First-principles data

We ran LDA on Pb₃ZrTi₂O₉ in P4mm and found that its computed band gap is 1.71 eV.
When Be₂Zn₄Se₄STe in P1 is calculated with PBEsol, the ε(0) is 9.6.
When ZnAlPSe in R3m is calculated with RPA@r2SCAN, the ΔEf is -0.85 eV atom⁻¹.
When Mg₂Cd₂HgTe₅ in R3m is calculated with r2SCAN+SOC, the conduction-band effective mass is 0.09 m_e.
We ran PET-OMat-S (machine-learned potential) on Ni₂CuSn in I-4m2 and found that its elastic tensor component C44 is 51.65 GPa, its ν_VRH is 0.376, its polycrystalline longitudinal sound velocity is 4.603 km s⁻¹, its transverse elastic wave velocity in the polycrystal is 2.050 km s⁻¹ and its Debye temperature from elastic constants is 290.3 K.
When Be₅CdTe₆ in P31m is calculated with M05-2X, the computed direct gap Eg,dir is 5.242 eV.
We ran PBEsol on CdPb3Ga4O10 in P1 and found that its mass density is 7.264 g/cm^3, its nearest-neighbor distance averaged over all atoms is 1.940 Å, its lattice parameter along the a axis is 5.470 Å, its unit-cell edge length b is 6.095 Å, its c-axis length is 8.868 Å and its avg. NN distance at the Cd site (7 neighbors) is 2.483 Å.
When YPt3P in I4mm is calculated with r²SCAN, the ρ0 × λ (∥ c) is 20.68 10⁻¹⁶ Ω m².
When MoVSi₂ in P2/m is calculated with PBEsol, the bulk modulus K is 199 GPa.
We ran PBEsol on Pt4Au in C2/m and found that its average volume per atom is 15.4 Å3/atom.
We ran r2SCAN+D3(BJ) on Ba₂IrCu in R3m and found that its average volume per atom is 34.2 Å3/atom.
We ran PBEsol on In₂Al₃As₃Sb₂ in Imm2 and found that its lowest ω_opt(Γ) (< 0 if imaginary) is 34.24 cm^-1.
When Hg₂Cd₃S₄Se in R3m (under biaxial strain of +3% in the (0001) plane) is calculated with HSE06, the computed direct gap Eg,dir is 0.766 eV, the strain energy per atom is 13.91 meV atom⁻¹ and the mean in-plane stress σ∥ (positive = tensile) is 2.762 GPa.
We ran optB88-vdW on LaBr2 in R3m (+1.2% biaxial strain in the (0001) plane) and found that its average vF is 0.958 10⁵ m/s, its strain energy per atom is 1.494 meV atom⁻¹ and its mean in-plane stress σ∥ (positive = tensile) is 0.608 GPa.
We ran r²SCAN on BaSrNCl in R3m and found that its lowest ω_opt(Γ) (< 0 if imaginary) is 80.37 cm^-1, its κl,avg (300 K) is 2.326 W m⁻¹ K⁻¹, its phonon thermal conductivity perpendicular to the c-axis at 300 K is 2.811 W m⁻¹ K⁻¹, its phonon thermal conductivity along the c-axis at 300 K is 1.356 W m⁻¹ K⁻¹ and its average lattice thermal conductivity of the isotopically pure crystal at 300 K is 2.339 W m⁻¹ K⁻¹.
When Cd5ZnSeS3Te2 in Cm (-3% biaxial strain in the (010) plane, other dimensions held) is calculated with PBEsol, the strain energy per atom is 19.31 meV atom⁻¹ and the mean in-plane stress σ∥ (positive = tensile) is -3.994 GPa.
When Ca₄Cu₄As₂BiSb in Imm2 is calculated with PET-OMat-S (machine-learned potential), the average volume per atom is 22.3 Å3/atom.
We ran PET-MAD-S 1.6 (machine-learned potential) on Y2Se3 in R-3c and found that its ΔEf is -2.19 eV atom⁻¹.
When CdPb₄S₂Se₃ in Imm2 (lattice fixed to that of CdHg₄S₂Se₃) is calculated with r²SCAN (remark: doubtful: the gap is so narrow that the bands may be crossed or inverted), the computed direct gap Eg,dir is 0.103 eV.
When Mg4O3F2 in C2/m is calculated with PET-OMAD-S (machine-learned potential) (remark: without LO-TO splitting), the maximum zone-center phonon frequency (no LO-TO splitting) is 586 cm^-1.
We ran r²SCAN on BeZnSe₂ in Pna2₁ (P = 3 GPa) and found that its ε(0) is 8.2.
When MgTi₂Cr in P4/mmm (lattice fixed to that of MgTi₂Mo) is calculated with HISS, the lowest ω_opt(Γ) (< 0 if imaginary) is 123.9 cm^-1.
When Sn₂PbGeSe₂Te₂ in Pm is calculated with rVV10, the average volume per atom is 31.0 Å3/atom.
When Ga₃AlN₂As₂ in Fmm2 is calculated with LDA, the density of states within about 0.2 eV of the Fermi energy is 0.165 states/eV per atom.